Computed values

We ran DFT (r2SCAN) on an O atom (bonded to 2 Ga and 1 Zn; 3.73 Å from the defect) at interstitial H (charge -1; as H on metal; nearest metals Ga at 1.8 Å, Zn at 1.8 Å, Zn at 2.0 Å, Ga at 2.7 Å and In at 3.5 Å) in a-InGaZnO4 model prepared by cooling at 270 K/ps (remark: not checked against measurements; a learned potential made the glass; usually not the lowest form at this charge; without the cell's charged background, about 0.2 eV higher per unit of positive charge; with the core hole its sign may differ) and found that its initial-state O 1s binding energy relative to the average for oxygen in the defect-free film is -0.41 eV and its initial-state contribution to the O 1s binding energy shift, referenced to the same atom with no defect present is -0.10 eV.